According to hybrid DFT (HSE06), a Li-for-Al substitution neighboring a Ga-for-Al substitution (Li_Al–Ga_Al) in AlN (charge 0, spin 1, about Cs symmetry, nucleus: Al with 4 N at 1.87 to 1.91 Å, 4.62 Å from the atom with the most spin, mean of 2 alike) (remark: the isotropic part lacks core polarization) has a smallest-magnitude principal value of the ²⁷Al hyperfine tensor of -12.2 MHz, an intermediate-magnitude principal component of A(²⁷Al) of -13.7 MHz and an aluminum-27 A-tensor principal value with the largest magnitude of -14.1 MHz.
According to hybrid DFT (HSE06), a Zr-for-Al substitution neighboring a Zr-for-Al substitution (Zr_Al–Zr_Al) in corundum (Al2O3) (charge -1, spin 1/2, about Ci symmetry, nucleus: Al with 6 O at 1.82 to 1.99 Å, 3.24 Å from the atom with the most spin, mean of 2 alike) (remark: the isotropic part lacks core polarization) has a smallest-magnitude principal value of the ²⁷Al hyperfine tensor of 20.5 MHz, an intermediate-magnitude principal component of A(²⁷Al) of 20.7 MHz and an aluminum-27 A-tensor principal value with the largest magnitude of 21.9 MHz.